Calculated properties

## orthorhombic Zr-Hg-Al compound Zr₂HgAl [Amm2, no. 38]
r²SCAN results
DOS within ~0.2 eV of EF: 0.806 states/eV per atom
⟨vF⟩: 3.720 10⁵ m/s
energy per atom referenced to the P4/mmm structure: 46.93 meV atom⁻¹

## triclinic ordered Ga₀.₇₅Al₀.₂₅P₀.₅Sb₀.₂₅As₀.₂₅ [P1, no. 1]
HSE06 results
lattice parameter a: 7.705 Å
unit cell dimension b: 7.716 Å
c-axis length: 8.022 Å
crystal density: 4.479 g/cm^3
average nearest-neighbor distance: 2.410 Å
minimum first-shell distance around P: 2.356 Å

## ZrNbN [P4/nmm]
PET-OMat-S (machine-learned potential) results
formation enthalpy: -1.17 eV atom⁻¹

## Zn2HgTe3 [P1], -2.4% uniaxial strain along [001]
HSE06 results
calculated Eg: 0.72 eV